Computed values

Mn on Si's site in zinc-blende SiGe (F-43m) (an ordered alloy, net spin 4 μB at charge -1 and 5 μB at charge -2) was studied in DD-r2SCAN (remark: such values missed their lab check), where its relaxation energy (charge -1, from the geometry of charge -2) equals 0.08 eV, its Huang Rhys factor (charge -1, from the geometry of charge -2) equals 5.6, its effective phonon energy (charge -1, along the -1/-2 configuration coordinate) equals 14 meV, its relaxation energy (charge -2, from the geometry of charge -1) equals 0.08 eV, its Huang Rhys factor (charge -2, from the geometry of charge -1) equals 5.9 and its effective phonon energy (charge -2, along the -1/-2 configuration coordinate) equals 14 meV.

The initial uptake of HfI4 after the inhibitor (dimethylamino)trimethylsilane (100 Pa; a full layer wherever it stays) on bare W(110) vs. amorphous Si3N4 (4.3 nm⁻² NH2, 4.3 nm⁻² NH) (precursor at 10 Pa) was studied in transition-state theory on optB88-vdW//r2SCAN+rVV10 (no better than guessing on published processes) (remark: r2SCAN+rVV10 missed its lab check on sticking probabilities; first steps on ideal surfaces, not a film's selectivity; one patch of a glass that a learned potential made; the slab has a lower form; this approach missed its lab check on selectivity; uptake on Si3N4 may be too high; uptake on W(110) is rough), where its log10 of the uptake rate on W(110) over that on Si3N4 (150 °C) equals -0.6, its log10 of the uptake rate on W(110) over that on Si3N4 (250 °C) equals -1.3 and its log10 of the uptake rate on W(110) over that on Si3N4 (350 °C) equals -1.8.